Computed values

r²SCAN+rVV10 gives La2NiCuGe2 (space group P-6m2, hexagonal) an atomic volume of 21.4 Å³/atom.

rev-vdW-DF2 predicts that a Ta substitutional on Ti in Ti2NbMn3 (space group P4/mmm, tetragonal) (1 in 8) (remark: doubtful: it includes the strain energy of another functional's geometry) has a substitution energy E_sub of -0.17 eV.